First-principles data

| Formula | System | Functional | Remark | Result |
|---|---|---|---|---|
| surface reaction between MoOF4* and BH2* giving MoOF3* and BH2F* on molybdenum (110) | - | non-spin-polarized r2SCAN+rVV10//rev-vdW-DF2 | the same calculation in rev-vdW-DF2 missed its lab check; these minima needn't be the lowest | ΔE‡_fwd relative to the local minimum adjoining the TS on the reactant side 0.908 eV; reverse reaction barrier, Eb,rev, from the minimum reached by downhill relaxation from the TS to the product side 0.823 eV |
| the reaction Ru(EtCp)2* + O* → Ru(cyclo[C(CHCH3)CHCHCHCH])(EtCp)* + OH* on Ru(0001) precovered with 5.0 O per nm² | 1.59 nm² cell | harmonic transition-state theory on rev-vdW-DF2 | this method missed its lab check on clean surfaces' barriers; no saddle, and the path may rise further; may be too fast, as any rise to the separated fragments isn't counted | log10 of the forward reaction rate per site in s⁻¹ at unit coverages and 200 °C -0.6; log10 of the forward reaction rate per site in s⁻¹ at unit coverages and 300 °C 1.8; log10 of the forward reaction rate per site in s⁻¹ at unit coverages and 400 °C 3.4 |
| Si(nPr)Cl3 adsorbed on bare Cu2O(111) | adsorbed as the whole molecule, 0.81 per square nanometre | r2SCAN+rVV10 | at best metastable, as a reacted form is lower in r2SCAN+rVV10 | adsorbate charge state from Bader charge analysis (net charge, electron gain negative) 0.01 e; vacuum level shift upon adsorption -0.56 eV |
| dissociative electron attachment to gas-phase LaHCl2 yielding LaHCl⁻ + Cl | - | PBE0-D3(BJ)//ωB97X-D3(BJ) | not checked against measurements | thermochemical reaction threshold ΔE(0 K) 4.33 eV |
| antipolar orthorhombic (Pbca) HfO2 with Mg on 9.38% of the cation sites and compensating vacancies on 4.69% of the O sites | stress-free, one quasi-random Hf29Mg3O61 cell | r2SCAN+rVV10 | - | average QTAIM atomic charge of Mg 1.77 e; average QTAIM atomic charge of Hf 2.72 e; average QTAIM atomic charge of O -1.38 e |
| the gas-phase reaction La(OEt)3 + NH3 → La(NH2)(OEt)2 + EtOH | - | r2SCAN-D4//PBE0-D3(BJ) | not checked against measurements; the saddle lies below the separated products; the reactants first form a complex; the barrier from the reactants' complex may be much higher | single-step enthalpy barrier at 298 K from separated reactants -3.9 kJ/mol |
| β-Si3N4(0001) with 6.0 OH and 6.0 NH per nm² | reaction O-H* + HfCp2Me2 → O-Hf(C5H5)Me2* + CpH (HfCp2Me2 = bis(cyclopentadienyl)dimethylhafnium), 1.50 nm² cell, gas at 10 Pa | transition-state theory on ωB97M-V//r2SCAN+rVV10 | r2SCAN+rVV10 missed its lab check on sticking probabilities; the slab has a lower form; with estimated vibrations | lg(k/s⁻¹) for the reaction starting from the adsorbed state, 250 °C -4.9 |
| H + Mg system (two neutral atoms in free space) | lowest state found, E(AB) − E(A) − E(B) | scalar-relativistic CCSD(T) | not checked against measurements | interaction energy at a separation of 0.05 Å 2541.2 eV; interaction energy at a separation of 0.07 Å 1641.2 eV; interaction energy at a separation of 0.1 Å 997.6 eV; interaction energy at a separation of 0.125 Å 710.8 eV; interaction energy at a separation of 0.15 Å 527.0 eV; interaction energy at a separation of 0.2 Å 312.7 eV |